* HfSn3Se8 (Pm-3m): rSCAN density of electronic states g(E) within roughly 0.4 eV on either side of the Fermi level 0.710 states/eV per atom
* SbB7P8 (Pmm2): DFT (LDA) density of electronic states g(E) within roughly 0.4 eV on either side of the Fermi level 0.236 states/eV per atom